Simulation summary

O-vacancy defect with 2 added F near the interface of amorphous SiO<sub>2</sub> on amorphous InGaZnO<sub>4</sub>, model 2, 5.7 Å into the amorphous SiO2 from interface 2 by r2SCAN (remark: one site in one model; not checked against measurements) → reaction energy of passivation with F<sub>2</sub> as the atomic reservoir, E<sub>F</sub> at midgap of amorphous InGaZnO<sub>4</sub> (negative if exothermic) -8.55 eV, passivation reaction energy (negative if exothermic) from 2 HF, releasing H<sub>2</sub>, Fermi level at mid-gap of amorphous InGaZnO<sub>4</sub> -2.91 eV
O vacancy with added F near the amorphous Al<sub>2</sub>O<sub>3</sub>/amorphous InGaZnO<sub>4</sub> interface, 0.7 Å into the amorphous InGaZnO4 from interface 2 by r2SCAN (remark: one site in one model; a lower structure may be missing; not checked against measurements) → reaction energy of passivation with F<sub>2</sub> as the atomic reservoir, E<sub>F</sub> at midgap of amorphous InGaZnO<sub>4</sub> (negative if exothermic) -4.37 eV, energy of reaction for passivation from HF with 1/2 H<sub>2</sub> given off, Fermi energy at midgap of amorphous InGaZnO<sub>4</sub> (negative = exothermic) -1.55 eV
an O vacancy with added F near the interface of Al2O3 on Si(001), 0.2 Å into the amorphous Al2O3 from interface 1, the upper (001) face of Si against Al2O3 by HISS (remark: one site in one model; not checked against measurements) → passivation energy relative to F<sub>2</sub> molecules (negative if exothermic) with the Fermi level at Si midgap -3.64 eV, ΔE<sub>rxn</sub> for passivation (HF in, 1/2 H<sub>2</sub> out, E<sub>F</sub> at Si midgap, neg. = exothermic) -0.60 eV
C dangling bond with three Si neighbors and an added F atom near the 4H-SiC(0001)/Al<sub>2</sub>O<sub>3</sub> interface, 1.1 Å into the 4H-SiC from interface 2, the C face, (000-1), of 4H-SiC against Al2O3 by r2SCAN (remark: one site in one model; the site was built around H, so may be tight; a lower structure may be missing; the passivant also bonds to other atoms; not checked against measurements) → reaction energy of defect passivation against molecular F<sub>2</sub>, with the Fermi level half the band gap above the 4H-SiC valence band edge (positive if endothermic, negative if exothermic) -2.13 eV, passivation reaction energy (negative if exothermic) from HF, releasing 1/2 H2 (Fermi level at mid-gap of 4H-SiC) 0.69 eV